DFT results

Within DFT-LDA, Ga₃PAs₂ (Cc, monoclinic) ((010) biaxial strain, ε = +0.75%) is found to have a volume of 21.8 Å³ per atom. Within GFN1-xTB (tight binding), NiSi2 (Fm-3m) (-2% uniaxial strain along [110]) is found to have a strain-induced change in total energy of -2.194 meV per atom and a stress along the uniaxial loading direction (positive for tension) of 1.619 GPa. SnHfO₄ (F4̄3m, cubic) was studied in DFT-LDA, where its lowest optical phonon frequency at Γ (imaginary shown as negative) equals 15.33 1/cm, its direction-averaged optical dielectric constant equals 2.313, its polarization-averaged long-wavelength refractive index equals 1.521 and its birefringence (n_e − n_o) equals 0.000. Cr₂Mn₂C (P4/mmm, tetragonal) was studied in r²SCAN, where its near-Fermi-level density of states (DOS, window half-width ≈ 0.2 eV) equals 1.081 states/eV per atom. Within TPSS, Cr₂HfTiN₄ (P2/m, monoclinic) (remark: doubtful: it includes the strain energy of another functional's geometry) is found to have a formation energy from the elements of -1.17 eV per atom. Within r²SCAN, Ba3ZrSn2O9 (Cmmm) (on the lattice of Ba3ZrTi2O9) is found to have an average nearest-neighbor distance ⟨d_NN⟩ of 2.194 Å and an average nearest-neighbor distance at the 5-coordinate Sn site of 2.027 Å. hexagonal Ni2In (P63/mmc) was studied in optB88-vdW, where its formation energy from the elements equals 0.03 eV per atom. Within GGA-PBE, In₂AlP₂As (Imm2, orthorhombic) is found to have an electron effective mass of 0.08 m_e.